Calculated properties

| crystal | space group | case | theory | remark | result |
|---|---|---|---|---|---|
| hafnium zirconium nitride (HfZrN2) | R-3m, rhombohedral | - | r2SCAN | - | volume 12 Å^3/atom |
| barium cobalt iridium arsenide (BaCoIrAs2) | F222, orthorhombic | - | LDA | doubtful: it includes the strain energy of another functional's geometry | energy relative to the composition-weighted average of BaIr2As2 and BaCo2As2 in their I4/mmm forms 16.86 meV atom⁻¹ |
| Fe-Ga-Al-Sn compound Fe4GaAlSn2 | Pmmm, orthorhombic | - | MACE-MPA-0 (machine-learned potential) | doubtful: it relaxed to a cell whose proportions differ from the given one's by over 8%; without LO-TO splitting | top zone-centre optical mode 279 cm^-1 |
| MgLu2Al7 | P-4m2 | - | PBEsol | - | volume 20 Å^3/atom |
| Y2Mn2CoCuGe4 | C222, orthorhombic | - | r2SCAN | without LO-TO splitting | top zone-centre optical mode 280 cm^-1 |
| MgCd2AsClI2 | Pm | on the lattice of MgZn2AsClI2 | r2SCAN | - | calculated direct band gap 1.300 eV |
| Mo2SSe3 | P-1, triclinic | - | rVV10 | - | volume 21 Å^3/atom |
| strontium yttrium scandium oxide (Sr4YSc7O16) | Pm, monoclinic | at 2 GPa | r2SCAN | - | maximum first-shell bond length around scandium 2.183 Å; change in cell volume -1.294 % |
| HgBe3S2Se2 | Cmm2, orthorhombic | - | HSE06 | - | crystal density 5.092 g cm⁻³; average nearest-neighbour interatomic distance 2.229 Å; unit-cell edge length a 7.431 Å; unit-cell edge length b 7.486 Å; unit-cell parameter c 5.272 Å; average distance between Be and its 4 nearest neighbours 2.220 Å |
| Zn-In-Al compound ZnInAl | P4/nmm, tetragonal | - | PET-OMAD-S (machine-learned potential) | - | lowest zone-centre optic mode frequency (negative when imaginary) 69.72 cm^-1 |
| Mo-Ir-Ni compound Mo2IrNi | Pmm2, orthorhombic | - | OFR2 | - | density of states within about 0.2 eV of the Fermi energy 0.747 states/eV per atom; mean magnitude of the group velocity on the Fermi surface 3.979 10⁵ m/s |
| Ba-Sr-Zn-Cd compound BaSr3ZnCd | Amm2, orthorhombic | - | PBEsol | - | E_f -0.2 eV per atom |